* Bi12NbO20 [I23]: r²SCAN phonon contribution to the Helmholtz free energy (T = 50 K) 47 meV per atom, phonon contribution to the Helmholtz free energy (T = 100 K) 43 meV per atom, phonon contribution to the Helmholtz free energy (T = 200 K) 26 meV per atom, phonon contribution to the Helmholtz free energy (T = 298 K) 0.0 meV per atom, phonon contribution to the Helmholtz free energy (T = 600 K) -120 meV per atom, phonon contribution to the Helmholtz free energy (T = 1000 K) -336 meV per atom
* Sr₂Ca₂SbAsO [I4mm]: r2SCAN+rVV10 phonon contribution to the Helmholtz free energy (T = 50 K) 30 meV per atom, phonon contribution to the Helmholtz free energy (T = 100 K) 26 meV per atom, phonon contribution to the Helmholtz free energy (T = 200 K) 6 meV per atom, phonon contribution to the Helmholtz free energy (T = 298 K) -25 meV per atom, phonon contribution to the Helmholtz free energy (T = 600 K) -163 meV per atom, phonon contribution to the Helmholtz free energy (T = 1000 K) -405 meV per atom
* AgAlP₂S₆ [C2]: r2SCAN+rVV10 phonon contribution to the Helmholtz free energy (T = 50 K) 49 meV per atom, phonon contribution to the Helmholtz free energy (T = 100 K) 46 meV per atom, phonon contribution to the Helmholtz free energy (T = 200 K) 31 meV per atom, phonon contribution to the Helmholtz free energy (T = 298 K) 8 meV per atom, phonon contribution to the Helmholtz free energy (T = 600 K) -104 meV per atom, phonon contribution to the Helmholtz free energy (T = 1000 K) -309 meV per atom
* Cs₂HgPb [Cmcm]: r²SCAN phonon contribution to the Helmholtz free energy (T = 50 K) 4 meV per atom, phonon contribution to the Helmholtz free energy (T = 100 K) -12 meV per atom, phonon contribution to the Helmholtz free energy (T = 200 K) -61 meV per atom, phonon contribution to the Helmholtz free energy (T = 298 K) -122 meV per atom, phonon contribution to the Helmholtz free energy (T = 600 K) -355 meV per atom, phonon contribution to the Helmholtz free energy (T = 1000 K) -724 meV per atom
* YNiSi₃ [Cmmm]: r²SCAN phonon contribution to the Helmholtz free energy (T = 50 K) 47 meV per atom, phonon contribution to the Helmholtz free energy (T = 100 K) 45 meV per atom, phonon contribution to the Helmholtz free energy (T = 200 K) 33 meV per atom, phonon contribution to the Helmholtz free energy (T = 298 K) 12 meV per atom, phonon contribution to the Helmholtz free energy (T = 600 K) -92 meV per atom, phonon contribution to the Helmholtz free energy (T = 1000 K) -289 meV per atom
* SrMgCo(PO4)2 [P-1]: r2SCAN+U phonon contribution to the Helmholtz free energy (T = 50 K) 85 meV per atom, phonon contribution to the Helmholtz free energy (T = 100 K) 84 meV per atom, phonon contribution to the Helmholtz free energy (T = 200 K) 76 meV per atom, phonon contribution to the Helmholtz free energy (T = 298 K) 61 meV per atom, phonon contribution to the Helmholtz free energy (T = 600 K) -16 meV per atom, phonon contribution to the Helmholtz free energy (T = 1000 K) -171 meV per atom
* Nd2WO6 [P212121]: r²SCAN phonon contribution to the Helmholtz free energy (T = 50 K) 63 meV per atom, phonon contribution to the Helmholtz free energy (T = 100 K) 61 meV per atom, phonon contribution to the Helmholtz free energy (T = 200 K) 50 meV per atom, phonon contribution to the Helmholtz free energy (T = 298 K) 32 meV per atom, phonon contribution to the Helmholtz free energy (T = 600 K) -62 meV per atom, phonon contribution to the Helmholtz free energy (T = 1000 K) -242 meV per atom
* lacunar spinel AlMo₄S₈ [F4̄3m]: r²SCAN phonon contribution to the Helmholtz free energy (T = 50 K) 52 meV per atom, phonon contribution to the Helmholtz free energy (T = 100 K) 50 meV per atom, phonon contribution to the Helmholtz free energy (T = 200 K) 40 meV per atom, phonon contribution to the Helmholtz free energy (T = 298 K) 22 meV per atom, phonon contribution to the Helmholtz free energy (T = 600 K) -75 meV per atom, phonon contribution to the Helmholtz free energy (T = 1000 K) -261 meV per atom
* Hf₆Pd₇Al₁₆ [Fm3̄m]: r²SCAN phonon contribution to the Helmholtz free energy (T = 50 K) 40 meV per atom, phonon contribution to the Helmholtz free energy (T = 100 K) 37 meV per atom, phonon contribution to the Helmholtz free energy (T = 200 K) 22 meV per atom, phonon contribution to the Helmholtz free energy (T = 298 K) -3 meV per atom, phonon contribution to the Helmholtz free energy (T = 600 K) -121 meV per atom, phonon contribution to the Helmholtz free energy (T = 1000 K) -335 meV per atom
* Sr₆TiO₈ [Fm3̄m]: r²SCAN phonon contribution to the Helmholtz free energy (T = 50 K) 49 meV per atom, phonon contribution to the Helmholtz free energy (T = 100 K) 46 meV per atom, phonon contribution to the Helmholtz free energy (T = 200 K) 34 meV per atom, phonon contribution to the Helmholtz free energy (T = 298 K) 13 meV per atom, phonon contribution to the Helmholtz free energy (T = 600 K) -91 meV per atom, phonon contribution to the Helmholtz free energy (T = 1000 K) -287 meV per atom
* MgGaN [P4/nmm]: r²SCAN phonon contribution to the Helmholtz free energy (T = 50 K) 57 meV per atom, phonon contribution to the Helmholtz free energy (T = 100 K) 55 meV per atom, phonon contribution to the Helmholtz free energy (T = 200 K) 45 meV per atom, phonon contribution to the Helmholtz free energy (T = 298 K) 26 meV per atom, phonon contribution to the Helmholtz free energy (T = 600 K) -70 meV per atom, phonon contribution to the Helmholtz free energy (T = 1000 K) -253 meV per atom
* LaAg₃Se₃ [R3̄]: r2SCAN+rVV10 phonon contribution to the Helmholtz free energy (T = 50 K) 18 meV per atom, phonon contribution to the Helmholtz free energy (T = 100 K) 10 meV per atom, phonon contribution to the Helmholtz free energy (T = 200 K) -20 meV per atom, phonon contribution to the Helmholtz free energy (T = 298 K) -62 meV per atom, phonon contribution to the Helmholtz free energy (T = 600 K) -235 meV per atom, phonon contribution to the Helmholtz free energy (T = 1000 K) -524 meV per atom
* larnite (Ca₂SiO₄): r²SCAN phonon contribution to the Helmholtz free energy (T = 50 K) 75 meV per atom, phonon contribution to the Helmholtz free energy (T = 100 K) 74 meV per atom, phonon contribution to the Helmholtz free energy (T = 200 K) 66 meV per atom, phonon contribution to the Helmholtz free energy (T = 298 K) 51 meV per atom, phonon contribution to the Helmholtz free energy (T = 600 K) -30 meV per atom, phonon contribution to the Helmholtz free energy (T = 1000 K) -192 meV per atom
* LiSr₃OsO₆ [R3̄c]: r²SCAN phonon contribution to the Helmholtz free energy (T = 50 K) 55 meV per atom, phonon contribution to the Helmholtz free energy (T = 100 K) 53 meV per atom, phonon contribution to the Helmholtz free energy (T = 200 K) 41 meV per atom, phonon contribution to the Helmholtz free energy (T = 298 K) 21 meV per atom, phonon contribution to the Helmholtz free energy (T = 600 K) -78 meV per atom, phonon contribution to the Helmholtz free energy (T = 1000 K) -266 meV per atom
* Sr₂Ni(SeO₃)₂Cl₂ [P2₁/c]: r2SCAN+U phonon contribution to the Helmholtz free energy (T = 50 K) 54 meV per atom, phonon contribution to the Helmholtz free energy (T = 100 K) 51 meV per atom, phonon contribution to the Helmholtz free energy (T = 200 K) 37 meV per atom, phonon contribution to the Helmholtz free energy (T = 298 K) 14 meV per atom, phonon contribution to the Helmholtz free energy (T = 600 K) -94 meV per atom, phonon contribution to the Helmholtz free energy (T = 1000 K) -295 meV per atom
* Bi₂S₃ [R3̄m]: r2SCAN+rVV10 phonon contribution to the Helmholtz free energy (T = 50 K) 27 meV per atom, phonon contribution to the Helmholtz free energy (T = 100 K) 21 meV per atom, phonon contribution to the Helmholtz free energy (T = 200 K) -3 meV per atom, phonon contribution to the Helmholtz free energy (T = 298 K) -37 meV per atom, phonon contribution to the Helmholtz free energy (T = 600 K) -186 meV per atom, phonon contribution to the Helmholtz free energy (T = 1000 K) -444 meV per atom
* double perovskite Ca₂MgWO₆: r²SCAN phonon contribution to the Helmholtz free energy (T = 50 K) 67 meV per atom, phonon contribution to the Helmholtz free energy (T = 100 K) 66 meV per atom, phonon contribution to the Helmholtz free energy (T = 200 K) 57 meV per atom, phonon contribution to the Helmholtz free energy (T = 298 K) 42 meV per atom, phonon contribution to the Helmholtz free energy (T = 600 K) -42 meV per atom, phonon contribution to the Helmholtz free energy (T = 1000 K) -209 meV per atom
* BaCaFe4O7 [Cc]: r2SCAN+U phonon contribution to the Helmholtz free energy (T = 50 K) 56 meV per atom, phonon contribution to the Helmholtz free energy (T = 100 K) 54 meV per atom, phonon contribution to the Helmholtz free energy (T = 200 K) 41 meV per atom, phonon contribution to the Helmholtz free energy (T = 298 K) 21 meV per atom, phonon contribution to the Helmholtz free energy (T = 600 K) -81 meV per atom, phonon contribution to the Helmholtz free energy (T = 1000 K) -272 meV per atom
* AuSb₂F₁₂ [P1̄]: r2SCAN+rVV10 phonon contribution to the Helmholtz free energy (T = 50 K) 54 meV per atom, phonon contribution to the Helmholtz free energy (T = 100 K) 51 meV per atom, phonon contribution to the Helmholtz free energy (T = 200 K) 36 meV per atom, phonon contribution to the Helmholtz free energy (T = 298 K) 13 meV per atom, phonon contribution to the Helmholtz free energy (T = 600 K) -97 meV per atom, phonon contribution to the Helmholtz free energy (T = 1000 K) -299 meV per atom
* AgScP₂Se₆ [P3̄1c]: r2SCAN+rVV10 phonon contribution to the Helmholtz free energy (T = 50 K) 33 meV per atom, phonon contribution to the Helmholtz free energy (T = 100 K) 27 meV per atom, phonon contribution to the Helmholtz free energy (T = 200 K) 4 meV per atom, phonon contribution to the Helmholtz free energy (T = 298 K) -29 meV per atom, phonon contribution to the Helmholtz free energy (T = 600 K) -173 meV per atom, phonon contribution to the Helmholtz free energy (T = 1000 K) -423 meV per atom
* tychite (Na₆Mg₂(CO₃)₄(SO₄)): r²SCAN phonon contribution to the Helmholtz free energy (T = 50 K) 94 meV per atom, phonon contribution to the Helmholtz free energy (T = 100 K) 92 meV per atom, phonon contribution to the Helmholtz free energy (T = 200 K) 84 meV per atom, phonon contribution to the Helmholtz free energy (T = 298 K) 68 meV per atom, phonon contribution to the Helmholtz free energy (T = 600 K) -11 meV per atom, phonon contribution to the Helmholtz free energy (T = 1000 K) -167 meV per atom
* Co(NO₃)₂·2H₂O [P2₁/c]: r2SCAN+U+rVV10 phonon contribution to the Helmholtz free energy (T = 50 K) 156 meV per atom, phonon contribution to the Helmholtz free energy (T = 100 K) 155 meV per atom, phonon contribution to the Helmholtz free energy (T = 200 K) 147 meV per atom, phonon contribution to the Helmholtz free energy (T = 298 K) 134 meV per atom, phonon contribution to the Helmholtz free energy (T = 600 K) 67 meV per atom, phonon contribution to the Helmholtz free energy (T = 1000 K) -66 meV per atom
* EuIrAgH₆ [F4̄3m]: r²SCAN phonon contribution to the Helmholtz free energy (T = 50 K) 139 meV per atom, phonon contribution to the Helmholtz free energy (T = 100 K) 136 meV per atom, phonon contribution to the Helmholtz free energy (T = 200 K) 124 meV per atom, phonon contribution to the Helmholtz free energy (T = 298 K) 106 meV per atom, phonon contribution to the Helmholtz free energy (T = 600 K) 27 meV per atom, phonon contribution to the Helmholtz free energy (T = 1000 K) -122 meV per atom
* Heusler Cu₂ZrAl [Fm3̄m]: r²SCAN phonon contribution to the Helmholtz free energy (T = 50 K) 32 meV per atom, phonon contribution to the Helmholtz free energy (T = 100 K) 28 meV per atom, phonon contribution to the Helmholtz free energy (T = 200 K) 10 meV per atom, phonon contribution to the Helmholtz free energy (T = 298 K) -19 meV per atom, phonon contribution to the Helmholtz free energy (T = 600 K) -151 meV per atom, phonon contribution to the Helmholtz free energy (T = 1000 K) -385 meV per atom